Task: estimate the RPBE//rev-vdW-DF2 result for the reaction Rh(CH2CHCHCH2)(Cp)* → Rh(CH2CHCCH2)(Cp)* + H* on Rh(211) precovered with 7.9 NH per nm² (1.78 nm² cell) (remark: it binds differently on the clean surface).
Answer: transition-state energy relative to that on the clean surface, both referenced to the gas phase 2.78 eV

Q: What does r2SCAN+rVV10//rev-vdW-DF2 give for NH3(ads) → NH2(ads) + H(ads) on Ru(10-15) with 1.2 nm⁻² of preadsorbed 2,4-dimethylpentadienyl (1.69 nm² cell, dmpd: 2,4-dimethylpentadienyl) (remark: the same calculation in rev-vdW-DF2 missed its lab check on clean surfaces' barriers; the clean surface's cell may differ in width)?
A: The transition-state energy relative to that on the clean surface, both referenced to the gas phase is 0.18 eV.